Computed values

| formula | symmetry | theory | refractive index (RI) | birefringence |
|---|---|---|---|---|
| cubic CoNaC4O4 | P-43m, no. 215 | r2SCAN, of the electrons alone, at long wavelengths | 1.479 | 0.000 |
| Ar2BiScF6 | Fm-3m | r2SCAN, of the electrons alone, at long wavelengths | 1.620 | 0.000 |